Formula  Functional  C-H separation at the saddle point for the dissociating bond [Å]  ν_imag of the transition state (magnitude, slab frozen) [cm^-1]  net adsorbate charge at the transition state from Bader analysis [e]  Zero-point energy contribution to the forward activation barrier [eV]
the reaction cyclo[C(CH2CH3)CH2CH2CH2CH2CH]* → cyclo[C(CH2CH3)CH2CH2CH2CHCH]* + H* on Mo(111)  rev-vdW-DF2  1.50  830  -0.91  -0.12